Computed values

With DFT-r2SCAN, we obtain for the Nb-N pair (Nb_Hf–Nᵢ) in baddeleyite-type HfO₂ (charge 0, at a 3-fold site of O, C1 symmetry, atom: the defect's N, with 1 O, 1 Nb and 2 Hf as neighbours) (remark: the structure may be metastable in r2SCAN) an on-site force constant (stiffest axis, with all other atoms held) of 32.6 eV/Å², an on-site force constant (middle axis, with all other atoms held) of 16.7 eV/Å² and an on-site force constant (softest axis, with all other atoms held) of 9.20 eV/Å².